A neutral Cu vacancy in AuCu3 (P63/mmc) (24-atom cell, Au-rich) was studied in PBEsol+D3(BJ) (remark: doubtful: it includes the strain energy of another functional's geometry), where its defect formation enthalpy ΔH_f equals 1.40 eV. Within r²SCAN+SOC, the (110) surface plane of YCuP (I4_1md) (5.5 Å thick) is found to have a specific surface energy of 1.39 J/m^2. Within TM, the (100) surface plane of SrZn2Al2 (I4/mmm) (8.4 Å thick) (remark: doubtful) is found to have a DOS within ~0.2 eV of E_F of 0.480 states/eV per atom. Within OFR2, Li substituting for Zn in B2 YbZn (Pm-3m) (1 in 16) (remark: doubtful: it includes the strain energy of another functional's geometry) is found to have a substitution energy of 0.83 eV. Within PBEsol, Hf3AuN (Pm-3m) is found to have a DOS within ~0.4 eV of E_F of 0.557 states/eV per atom, a polycrystalline shear modulus in the Voigt-Reuss-Hill approximation of 92.44 GPa, a Young's modulus (Voigt–Reuss–Hill average) of 238.3 GPa, a C11 of 356.8 GPa, a C12 of 103.8 GPa and a C44 of 74.79 GPa. RhCoNiAl3 (P3m1) was studied in v2-sregTM, where its net spin moment equals 0.21 μ_B/atom. Within r²SCAN-L, manganese dibromide (P6_3mc) is found to have a maximum local spin moment of 4.498 μ_B. Experiment gives MnBr2 (trigonal, P-3m1) an ordered moment of 5 μB (for Mn, 1.35 K). A sheet of germanium carbide (P2/m) (2L) was studied in HISS, where its electron affinity (EA) equals 4.23 eV. Ga2PAs (Pca2_1) was studied in PBEsol, where its V/N equals 19.5 Å³/atom. Within r2SCAN, nickel(II) molybdate (Cmcm) is found to have a net spin moment of 0.33 μ_B/atom. Neutral antisite scandium on the lanthanum sublattice (site 1 of 2) in La3Y2ScTe6 (C2/m) (36-atom supercell, referenced to the pure elements) was studied in PBEsol, where its defect formation enthalpy ΔH_f equals 1.30 eV. Within r2SCAN, the (110) surface of W2Mo13 (P-1) (8.4 Å film) (remark: doubtful: a label or description may not fit the structure that was computed) is found to have a DOS within ~0.2 eV of E_F of 0.793 states/eV per atom. Within r2SCAN, the (11-20) surface of SrRh2O6 (P-31m) (7.8 Å film) is found to have an average nearest-neighbor distance of 1.928 Å, an extent of the slab's atomic coordinates along the surface normal of 6.993 Å and a shortest interatomic distance of 1.752 Å. Within HSE06+D3(BJ), a tellurium-for-selenium substitution (3-fold site) in ScSe5 (Cmcm) (1 in every 30 substituted) (remark: doubtful) is found to have a DOS within ~0.4 eV of E_F of 0.178 states/eV per atom. Within N12, an indium-for-nickel substitution in rutile-type nickel difluoride (1 in every 8 substituted) (remark: doubtful: it includes the strain energy of another functional's geometry) is found to have a substitution energy of -1.41 eV. Within HSE06, the (110) surface plane of FePt4Pd (P4/mmm) (5.8 Å thick) is found to have a theoretical energy gap of 0.00 eV. YCuO3 (Pnma) was studied in r2SCAN, where its lattice constant a equals 6.219 Å, its lattice constant b equals 6.959 Å and its c-axis lattice parameter equals 5.199 Å. AuSb2S2 (P2_1/m) was studied in r²SCAN+rVV10, where its average interlayer spacing equals 8.245 Å. FePd2Ni5 (I4/mmm) was studied in PBEsol, where its B_0 equals 217 GPa. Within r2SCAN, an arsenic-for-silicon substitution (site 3 of 3) in La2Pt3InSi4 (C222) (1 in every 12 substituted) is found to have a DOS within ~0.4 eV of E_F of 0.286 states/eV per atom. Within PBEsol, a nitrogen-for-sulfur substitution (site 2 of 4) in a sheet of TaMo3S4Se4 (1 in every 12 substituted) is found to have a substitution energy of 1.44 eV. Within TM, Al substituting for Zn (site 2 of 2) in Cd2ZnTe3 (P1) (1 in 4) (remark: doubtful: it includes the strain energy of another functional's geometry) is found to have a substitution energy of 1.02 eV. La2Fe2O3S2 (I4/mmm) was studied in HSE06, where its net spin moment equals 0.89 μ_B/atom. Within MGGAC, a (100) film of PdAu4In (around 9 Å in thickness, indices relative to the ordered structure's axes, outermost Au exchanged for Ag) is found to have an E_vac − E_F of 4.28 eV.